Computed values

Nb5In2 intermetallic [#12] by r2SCAN => optical reflectivity R at 450 nm 51 %, optical reflectivity R at 550 nm 54 %, optical reflectivity R at 633 nm 57 %, optical reflectivity R at 650 nm 57 %
IrIn5 intermetallic [#51] by r2SCAN => optical reflectivity R at 450 nm 64 %, optical reflectivity R at 550 nm 67 %, optical reflectivity R at 633 nm 69 %, optical reflectivity R at 650 nm 68 %
AgSn2Se4 (silver tin selenide) [#227] by r2SCAN+rVV10 => optical reflectivity R at 450 nm 31 %, optical reflectivity R at 550 nm 30 %, optical reflectivity R at 633 nm 26 %, optical reflectivity R at 650 nm 26 %
C3Mo2Si3Ti4 [#15] by r2SCAN => optical reflectivity R at 450 nm 46 %, optical reflectivity R at 550 nm 46 %, optical reflectivity R at 633 nm 50 %, optical reflectivity R at 650 nm 50 %
TiPtAl intermetallic [#190] by r2SCAN => optical reflectivity R at 450 nm 58 %, optical reflectivity R at 550 nm 54 %, optical reflectivity R at 633 nm 60 %, optical reflectivity R at 650 nm 60 %
ScRu2RhGa4 intermetallic [#166] by r2SCAN => optical reflectivity R at 450 nm 53 %, optical reflectivity R at 550 nm 51 %, optical reflectivity R at 633 nm 51 %, optical reflectivity R at 650 nm 52 %
La3Ir2Zn9 intermetallic [#71] by r2SCAN => optical reflectivity R at 450 nm 51 %, optical reflectivity R at 550 nm 55 %, optical reflectivity R at 633 nm 56 %, optical reflectivity R at 650 nm 58 %
Pd4Pt2Ag intermetallic [#166] by r2SCAN => optical reflectivity R at 450 nm 66 %, optical reflectivity R at 550 nm 68 %, optical reflectivity R at 633 nm 73 %, optical reflectivity R at 650 nm 73 %
LaPdSi3 (lanthanum palladium silicide) [#107] by r2SCAN => optical reflectivity R at 450 nm 54 %, optical reflectivity R at 550 nm 55 %, optical reflectivity R at 633 nm 55 %, optical reflectivity R at 650 nm 55 %
Sc2Co3Zn intermetallic [#194] by r2SCAN => optical reflectivity R at 450 nm 58 %, optical reflectivity R at 550 nm 57 %, optical reflectivity R at 633 nm 62 %, optical reflectivity R at 650 nm 61 %
LiIr3 intermetallic [#44] by r2SCAN => optical reflectivity R at 450 nm 68 %, optical reflectivity R at 550 nm 64 %, optical reflectivity R at 633 nm 66 %, optical reflectivity R at 650 nm 66 %
LaScMgZn intermetallic [#99] by r2SCAN => optical reflectivity R at 450 nm 60 %, optical reflectivity R at 550 nm 62 %, optical reflectivity R at 633 nm 63 %, optical reflectivity R at 650 nm 63 %